Simulation summary

Compound & Symmetry & Case & Method & Remark & Result \\
\hline
LuIn2GaO6 & R3 & - & vdW-DF & - & orientationally averaged effective hole mass (harmonic average) 2.277 m₀ \\
Ta$_3$Nb$_3$V$_2$N$_8$ & P3m1 & uniaxial [11$\bar{2}$0] strain of -2% & DFT-PBEsol & - & N(E) within ~0.4 eV of E$_F$ 0.126 states/eV per atom; elastic strain energy 7.397 meV atom⁻¹; σ (uniaxial, tension positive) -11.85 GPa \\
WMo3S6Se2 & Pmm2 & - & r2SCAN+D3(BJ) & - & longest Mo–neighbour distance in the first coordination sphere 2.520 Å \\
TiMo$_2$VTe$_8$ & Pm & -3.6% biaxial strain in (001), no Poisson relaxation & PBE+D3(BJ) & - & N(E) within ~0.4 eV of E$_F$ 0.480 states/eV per atom; avg. in-plane stress (+ = tension) -6.841 GPa \\
yttrium orthoaluminate & R32 & +2.4% axial strain along [1$\bar{1}$00] at fixed cross-section & DFT-PBEsol & - & elastic strain energy 6.190 meV atom⁻¹; σ (uniaxial, tension positive) 7.129 GPa \\
molybdenum trioxide & - & atomically thin sheet & DFT-PBEsol & - & unit cell dimension a 3.672 Å; unit-cell edge length b 3.853 Å; mean nearest-neighbour distance 1.760 Å; vertical distance between the top and bottom atoms 6.276 Å; minimum distance from Mo to its nearest neighbors 1.672 Å; longest Mo–neighbour distance in the first coordination sphere 2.116 Å \\
InAlO$_3$ & - & atomically thin sheet, at the lattice parameters of GaAlO$_3$ & LAK & - & electron effective mass m* 0.58 m₀ \\
FeAs$_2$CrP$_6$ & C2/c & - & DFT-PBE & - & net spin moment 0.21 Bohr magnetons per atom \\
IrCo$_3$Si$_4$ & R3 & +1.5% shear, axes [0001] and [1$\bar{1}$00] & DFT-r2SCAN & - & calculated E$_{gap}$ 0.00 eV \\
In3GaSe4 & - & sheet, +4% biaxial strain in its plane & revPBE+D3 & doubtful & conduction band minimum below the vacuum level 4.34 eV \\
Rb$_3$TiF$_7$ & P4/mbm & -1.5% axial strain along [100] at fixed cross-section & DFT-PBE & doubtful: the differences between the cells may be largely numerical noise or rounding & orientationally averaged effective hole mass (harmonic average) 4.870 m₀ \\
WMo$_3$S$_3$Se$_5$ & P3m1 & - & HSEsol & - & calculated direct band gap 1.707 eV \\